First-principles data

With PET-MAD-S 1.6 (machine-learned potential), we obtain for In4AuSb5 [I-4] a second-order elastic constant C44 of 19.03 GPa, a ν_VRH of 0.376, a speed of sound (longitudinal, polycrystalline) of 3.221 km s⁻¹, an aggregate shear-wave velocity VS of 1.437 km s⁻¹ and a θD^el of 149.6 K.

With MACE-MPA-0 (machine-learned potential), we obtain for BCo [#62] (applied [001]–[010] shear of +4.5%) an energy relative to the unstrained structure of 9.041 meV/atom and a stress in shear of 8.283 GPa.

With HSE06 hybrid DFT, we obtain for BeCdMgSe₄Zn [#82] a computed band-gap energy of 2.8 eV.

Calculations on Cd₂MgS₄Zn [#160] with r2SCAN meta-GGA yield an average electron effective mass of 0.20 m₀.